r²SCAN+SOC run on Hg3In4Cl4 (Amm2) finished: spin splitting of the valence band = 15 meV, spin-orbit-induced spin splitting in the conduction band = 8 meV
DFT-r2SCAN run on AgZn (Cm, no. 8) finished: Ag 4d electron count per atom (filled states) = 9.9, centroid of the occupied Ag 4d PDOS (EF = 0) = -5.28 eV, Zn 3d electron count per atom (filled states) = 10, centroid of the occupied Zn 3d PDOS (EF = 0) = -7.80 eV
DFT-r2SCAN run on Sr4In2Ga (R-3m, no. 166) finished: g(EF) = 0.48 per eV per atom
r²SCAN+U run on K4SrNp3O12 (Im-3m) finished: cell volume per atom = 16.1 A^3/atom
DFT-r2SCAN run on Cs2Mo5O16 (C2/c, no. 15) finished: Vzz at the Cs nucleus = 6.81 ×10²¹ V/m², quadrupole asymmetry parameter for cesium = 0.39, size of the Cs NMR quadrupolar coupling CQ = 0.565 MHz, highest Cs NQR frequency = 0.119 MHz
DFT-r2SCAN run on Re2C (P63/mmc, no. 194) finished: ħω_p = 6.20 eV, √⟨v_F²⟩ = 8.57 ×10⁵ m/s, product of resistivity and mean free path = 11.0 ×10⁻¹⁶ Ω m², ħω_p,min = 5.10 eV, Drude plasma energy (maximum over directions) = 7.96 eV, product of resistivity and electron mean free path along the most favourable axis = 6.77 ×10⁻¹⁶ Ω m²
DFT-r2SCAN run on CrFe4Rh (F-43m, no. 216) finished: E_form = 0.02 eV per atom
r²SCAN+rVV10 run on YTeCl (Pmmn) finished: E_above_hull = 44 meV/atom, E_coh = 4.81 eV per atom, ρ_calc = 4.24 g/cm3, energy of formation including the spin-orbit interaction = -2.089 eV per atom
DFT-r2SCAN run on AcCu2GeSi (I4mm, no. 107) finished: calculated band gap with SOC = 0.00 eV
r²SCAN+U+rVV10 run on Rb2MnPdBr6 (Fm-3m) finished: volume magnetization μ0M = 0.12 T
DFT-r2SCAN run on Y6Ga2Al (P-62m, no. 189) finished: Vzz at the Ga nucleus = 5.22 ×10²¹ V/m², quadrupole asymmetry parameter for gallium = 0.00, size of the Ga NMR quadrupolar coupling CQ = 21.6 MHz, highest Ga NQR frequency = 10.8 MHz, Vzz at the Al nucleus = -0.85 ×10²¹ V/m², quadrupole asymmetry parameter for aluminum = 0.00
r²SCAN+rVV10 run on BaRhGe (P4/nmm) finished: Vzz at the Ba nucleus = -7.64 ×10²¹ V/m², quadrupole asymmetry parameter for barium = 0.00, size of the Ba NMR quadrupolar coupling CQ = 43.6 MHz, highest Ba NQR frequency = 21.8 MHz, Vzz at the Rh nucleus = 0.90 ×10²¹ V/m², quadrupole asymmetry parameter for rhodium = 0.00
DFT-r2SCAN run on Zr4Cu3Ga (Pmm2, no. 25) finished: elastic stiffness C44 = 68.8 GPa, elastic stiffness C55 = 10.5 GPa, elastic stiffness C66 = 71.1 GPa
DFT-r2SCAN run on Sc8PdCu2 (C2/m) finished: E_form = -0.27 eV per atom
DFT-r2SCAN run on Ba2Zn4AlSn3 (P-4m2, no. 115) finished: minimum Zn–Sn interatomic distance = 2.72 Å, minimum Zn–Al interatomic distance = 2.76 Å, minimum Ba–Sn interatomic distance = 3.54 Å
r²SCAN+rVV10 run on CsK3O2 (Pn-3m, no. 224) finished: electron band mass = 0.41 mₑ
r²SCAN+U shifted to the HSE06 gap run on YFeW2O8 (P-1, no. 2) finished: index of refraction at 8° to the b-axis for a wavelength of 589 nm = 2.36, refractive index at 589 nm in a direction 31° from the a axis = 2.43, 589 nm refractive index for polarization 37° off the c-axis = 2.57
r²SCAN+U run on NiFeCrO4 (P4122, no. 91) finished: ab-plane hole mass = 6.5 mₑ, hole eff. mass (c direction) = 14 mₑ
r²SCAN+rVV10 shifted to the HSE06 gap run on C14H9Cl3N2OS (P-1) finished: long-wavelength limit of the optical refractive index n∞ = 1.82, high-frequency dielectric constant = 3.30, index of refraction at 589 nm = 1.87, birefringence in the long-wavelength limit = 0.234, birefringence Δn at 589 nm = 0.251, Abbe coefficient = 21
r²SCAN+rVV10 shifted to the HSE06 gap run on TeSe3O (P1, no. 1) finished: refractive index at 589 nm in a direction 28° from the a axis = 3.09, 589 nm refractive index for polarization 23° off the c-axis = 3.34, index of refraction at 24° to the b-axis for a wavelength of 589 nm = 3.57
DFT-r2SCAN run on Mg3MnPd6 (P21/m) finished: calculated band gap = 0.00 eV
DFT-HSE06 run on LaAt3 (Cmcm) finished: calculated minimum direct band gap = 2.37 eV, calculated band gap with SOC = 1.33 eV, calculated minimum direct band gap with spin-orbit coupling = 1.65 eV
DFT-r2SCAN run on Sr3RhCu (P21/m) finished: K0 = 24 GPa
DFT-r2SCAN run on Hf2Pd9Al (P4/mmm, no. 123) finished: small-sphere absorption in water over the 400–700 nm range = 8.7 μm²/μm³, small-sphere absorption in water over the 700–1350 nm range = 2.4 μm²/μm³